Computed values

Formula, Space group, Theory, Remark, Highest optical phonon frequency at Γ [cm⁻¹]
VTi3C2Sb2, "P3m1, trigonal", PBEsol, without LO-TO splitting, 642